Calculated properties

RhIrAl2 (P4/mmm); r2SCAN; bulk modulus K: 234 GPa
CaBiCuS3 (P2_1/m, no. 11); r2SCAN; bulk modulus K: 58 GPa